Formula; Functional; Remark; p-SBH [eV]
largely disordered NiTi/ZrO2; r2SCAN with HSE06 band edges; "a learned potential made the glass; doubtful"; 4.117
Ta3Zr/SiO2; r2SCAN with HSE06 band edges; "a learned potential made the glass; doubtful"; 5.547
P213 RhSi(100) on I23 Bi12GeO20(100); r2SCAN+rVV10 with HSE06 band edges; this method failed a lab check: a barrier's change between two metals on one substrate; 2.25
Zn3Bi on amorphous ZrO2; r2SCAN with HSE06 band edges; "a learned potential made the glass; doubtful"; 3.997